First-principles data

Intact adsorbed HNEtMe on hydroxylated (-111) face of monoclinic-phase HfO2 bearing 2.3 terminal and 2.3 bridging OH groups per square nanometer (coverage 0.76 per nm²) was studied in r2SCAN on r2SCAN+rVV10 geometries, where its adsorbate-induced vacuum level shift relative to the adsorbate-free surface equals -0.45 eV.